- 3C-SiC (F-43m) at a substitutional B doping level of 7.6×10²⁰/cm³ (1.56% of C sites), periodic dopants in charge state q = 0, undoped lattice parameters from r2SCAN, w/o SOC: TASK on r²SCAN geometries (remark: not checked against measurements; its carriers are neither clearly free nor bound) doping-induced conduction band edge shift (aligned at the host cores) 0.034 eV, CBM spectral weight 100 %, projection of the CBM state onto B 0.5 %, conduction-band-edge spin splitting ΔEc (minority − majority) 0.002 eV